DFT results

compound	symmetry	system	method	remark	overall reaction energy, normalized per atom removed [eV]
crystalline GaF3	R-3c	etch reaction GaF3(s) + NMe3(g) → GaF3(NMe3)(g)	ωB97M-V//r2SCAN+rVV10	only r2SCAN+rVV10 has a lab check's verdict	0.79
surface-fluorinated monoclinic ZrO2(-111) (F coverage: 18.0 atoms/nm²)	-	reaction Zr* + 4 F* + 2 Hhfac(g) → Zr vacancy + ZrF2(hfac)2(g) + 2 HF(g) at a top Zr atom (originally bonded to 6 F; already out on the surface, 6.4 Å from its lattice site), with surface reconstruction, 1.33 nm² surface cell	rev-vdW-DF2//r2SCAN+rVV10	r2SCAN+rVV10 missed its lab check on which materials etch; the last uptake includes an O atom's return to its site; the surface has many rebuilt forms, and lower ones may exist; the surface is metastable, as it has a lower form	1.80
SnF4(001)	-	reaction Sn* + 4 F* + 2 HBr(g) → Sn vacancy + SnF2Br2(g) + 2 HF(g) at a top Sn atom (originally bonded to 6 F), 1.65 nm² cell	RPBE//r2SCAN+rVV10	r2SCAN+rVV10 missed its lab check on which materials etch	0.35
SrF2(111)	-	reaction Sr* + 2 F* + NH3(g) → Sr vacancy + SrF(NH2)(g) + HF(g) at a top Sr atom (originally bonded to 7 F), 1.29 nm² cell	r2SCAN+rVV10	this method missed its lab check on which materials etch	8.48
LaCl3(10-10) slab	-	reaction La* + 3 Cl* + 2 HCOOH(g) → La vacancy + LaCl(HCOO)2(g) + 2 HCl(g) at a top La atom (originally bonded to 8 Cl), 1.96 nm² surface cell	ωB97M-V//r2SCAN+rVV10	r2SCAN+rVV10 missed its lab check on which materials etch	5.01
α-AlF3(01-12) with one added AlF3 unit	-	reaction Al* + 3 F* + DME(g) → AlF3(DME)(g) (DME = 1,2-dimethoxyethane) at the added Al atom (originally bonded to 5 F), 1.92 nm² cell	HSE06-D3(BJ)//r2SCAN+rVV10	not checked against measurements	1.62
β-ZrF4(-111)	-	reaction Zr* + 4 F* + 2 H2(g) → Zr vacancy + ZrH2F2(g) + 2 HF(g) at a top Zr atom (originally bonded to 6 F), 1.80 nm² cell	HSE06-D3(BJ)//r2SCAN+rVV10	r2SCAN+rVV10 missed its lab check on which materials etch	6.67